formula & space group & method & calculated fundamental band gap from G₀W₀ [eV] \\
\hline
BaO$_{8}$Rb$_{4}$SrTh$_{2}$ & C2/m, no. 12 & G0W0@r²SCAN & 5.03 \\